DFT (PBE) gives LiSbS3 [R3c] (remark: doubtful) an effective mass of electrons of 0.59 mₑ. DFT (PBE) predicts that Ba2YNi4O8 [Cmmm] has a cell volume per atom of 13.3 Å3/atom.